Computed values

formula & case & method & remark & result \\
\hline
a-Si$_{3}$N$_{4}$ with 4.3 NH$_{2}$/nm² and 4.3 NH/nm² & reaction N-H* + MoO2Cl2 → N-MoO2Cl* + HCl at a full inhibitor layer of 1,2-ethanedithiol (bound by ethanedithiol + NH2* → C2H5S2* + NH3; 3.4 per nm²), less one molecule per cell,, A = 1.16 nm² per cell & r²SCAN+rVV10 & not checked against measurements; an unconfirmed saddle; its edge-sharing tetrahedra may be unusually reactive; one patch of a glass that a learned potential made; the reference layer relaxed to a lower form; the slab has a lower form & ΔE‡ relative to the separated reactants 0.15 eV; E$_{TS}$ − E$_{IS}$, with the adsorbed state as initial state (IS) 0.98 eV \\
amorphous SiO$_{2}$ film surface with an areal OH density of 4.1/nm² & reaction [C4H12NSi]* + Mo(cht)(CO)3 → [C4H12NSi]Mo(cht)(CO)2* + CO (Mo(cht)(CO)3 = tricarbonyl(cycloheptatriene)molybdenum) at a full inhibitor layer of bis(dimethylamino)dimethylsilane (bound by SiMe2(NMe2)2 + H* → SiC4H12N* + C2H7N; 2.1 per nm²), less one molecule per cell,, A = 1.45 nm² per cell & optB88-vdW//r²SCAN+rVV10 & not checked against measurements; a lower path may exist; from a constrained structure, not a true saddle; one patch of a glass that a learned potential made; the constraint may raise the top; the reference layer relaxed to a lower form; the slab has a lower form & ΔE‡ relative to the separated reactants 1.06 eV; E$_{TS}$ − E$_{IS}$, with the adsorbed state as initial state (IS) 2.10 eV \\
bare (0001) face of ruthenium & reaction Ru(tmm)(CO)3 → Ru(tmm)(CO)2* + CO* (Ru(tmm)(CO)3 = tricarbonyl(trimethylenemethane)ruthenium) at a full inhibitor layer of C6H6 (bound by C6H6 → C6H6*; 2.5 per nm²), less one molecule per cell,, A = 1.57 nm² per cell & r²SCAN+rVV10 & not checked against measurements & ΔE‡ relative to the separated reactants -3.96 eV; E$_{TS}$ − E$_{IS}$, with the adsorbed state as initial state (IS) 0.05 eV; inhibitor-induced shift in transition-state energy (inhibited minus uninhibited surface, each at its best site) -0.02 eV; reaction energy from the separated reactants to the adsorbed products -4.35 eV \\
bare (110) face of tungsten & reaction HfCl4 → HfCl3* + Cl* at a full inhibitor layer of trichloro(propyl)silane (bound by Si(nPr)Cl3 → SiC3H7* + 3 Cl*; 1.3 per nm²), less one molecule per cell,, A = 1.48 nm² per cell & rev-vdW-DF2//r²SCAN+rVV10 & not checked against measurements & ΔE‡ relative to the separated reactants -2.47 eV; E$_{TS}$ − E$_{IS}$, with the adsorbed state as initial state (IS) 0.26 eV; inhibitor-induced shift in transition-state energy (inhibited minus uninhibited surface, each at its best site) 0.15 eV; reaction energy from the separated reactants to the adsorbed products -2.77 eV \\